Calculations on Sc on the Zr site (Sc_Zr) in ordered Zr0.5Ti0.5Se2 (P2/m) (1 in 4) with r2SCAN+D3(BJ) yield an a of 5.999 Å, a cell length b of 3.666 Å, a lattice parameter c of 6.367 Å, a mean distance between the dopant and its 6 nearest neighbours of 2.667 Å and a relative change in mean atomic volume of -1.413 %. With DFT (r2SCAN), we obtain for Mg on the Na site (Mg_Na) (next to 3 As, 1 Li and 2 Na) in ordered CsNa1.5Li0.5As (Pm) (1 in 12) an a of 7.018 Å, a cell length b of 4.995 Å, a lattice parameter c of 7.457 Å, a mean distance between the dopant and its 6 nearest neighbours of 2.830 Å and a relative change in mean atomic volume of 1.175 %. With DFT (r2SCAN), we obtain for Nb8Cu (Fmmm) an a of 4.583 Å, a cell length b of 9.943 Å, a lattice parameter c of 13.74 Å, a theoretical density of 8.558 g/cc, a mean distance to the closest neighbouring atom of 2.774 Å and an average nearest-neighbor distance around Cu (CN = 8) of 2.794 Å. With r2SCAN+rVV10, we obtain for W on the Ta site (W_Ta) (site 2 of 2) in ordered Hf0.5Zr0.5TaSe4 (Cm) (1 in 4) an a of 25.60 Å, a cell length b of 3.602 Å, a lattice parameter c of 6.272 Å, a mean distance between the dopant and its 6 nearest neighbours of 2.594 Å and a relative change in mean atomic volume of -0.396 %. With hybrid DFT (HSE06), we obtain for a two-dimensional crystal of Bi2SSe2 an a of 4.105 Å and a distance between the outermost atomic planes of 6.833 Å. Calculations on Ti2TaSb (P42/mmc) with DFT (r2SCAN) yield an a of 5.197 Å and a lattice parameter c of 5.289 Å. With DFT (PBEsol), we obtain for N on the C site (N_C) (site 3 of 5) in NbTaSi3C5 (P3m1) (6.67% N) an a of 3.156 Å, a lattice parameter c of 13.53 Å, a mean distance between the dopant and its 4 nearest neighbours of 1.941 Å and a relative change in mean atomic volume of -0.669 %. With DFT (PBEsol), we obtain for Ce2Fe12Co5 (R-3m) (remark: doubtful) an a of 8.165 Å and a lattice parameter c of 12.40 Å. With DFT (r2SCAN), we obtain for MgNi2IrO6 (R3) (remark: doubtful) an a of 5.025 Å and a lattice parameter c of 13.62 Å. Calculations on Cu substituting for Nb (site 2 of 2) in NbIr (Pmma) (1 in 12) with DFT (r2SCAN) yield an a of 13.66 Å, a cell length b of 2.852 Å, a lattice parameter c of 4.821 Å, a mean distance between the dopant and its 12 nearest neighbours of 2.781 Å and a relative change in mean atomic volume of -1.341 %. With DFT (PBEsol), we obtain for Al on the Fe site (Al_Fe) (site 1 of 4) in Fe9CoPt2 (P4/mmm) (1 in 18) an a of 4.013 Å, a lattice parameter c of 8.989 Å, a mean distance between the dopant and its 14 nearest neighbours of 2.663 Å and a relative change in mean atomic volume of 0.179 %. With DFT (r2SCAN), we obtain for As on the Sn site (As_Sn) in Ti5Sn3 (P63/mcm) (16.7% As) an a of 7.972 Å, a lattice parameter c of 5.387 Å, a mean distance between the dopant and its 11 nearest neighbours of 2.828 Å and a relative change in mean atomic volume of -2.786 %.